- ε-GaSe (0001)/orthorhombic germanium selenide (100): r2SCAN+rVV10 work of separation 0.287 J/m², shortest distance across 3.46 Å, interface dipole -0.0979 eV
- fcc silver (100)/trigonal SrZn2P2 (10-11), lattice match 2: r2SCAN+rVV10 shortest distance across 2.58 Å, interface dipole 1.01 eV
- R-3 Mo3Te4(01-12) on P63/mcm Ti5Si3(10-10): r2SCAN+rVV10 work of separation 2.20 J/m², shortest distance across 2.53 Å, contact potential 1.66 eV
- orthorhombic barium bromide (001)/orthorhombic Rb2PtS2 (011), lattice match 2: r2SCAN+rVV10 work of separation 0.355 J/m², shortest distance across 3.19 Å, interface dipole 1.76 eV
- orthorhombic copper monotelluride (001)/orthorhombic ZrGeTe4 (010): r2SCAN+rVV10 (remark: this method failed a lab check: work of separation) work of separation 0.225 J/m²
- tetragonal InGaP2 (100) [zincblende (110)] covered by monoclinic AlGa3N4 (010) [wurtzite (11-20)]: r2SCAN+rVV10 with HSE06 band edges valence offset (film less substrate) -1.32 eV, conduction offset (film less substrate) 0.635 eV
- 4H-SiC–amorphous Si0.5Ta0.5O1.93N0.21 interface: r2SCAN meta-GGA (remark: a learned potential made the glass) insulator density 4.77 g/cm³, insulator's optical permittivity 3.14
- Pm-3m Ca3BiN(100) on I4/mmm Ca4As2O(001): r2SCAN+rVV10 work of separation 1.04 J/m², shortest distance across 2.19 Å, interface dipole -0.591 eV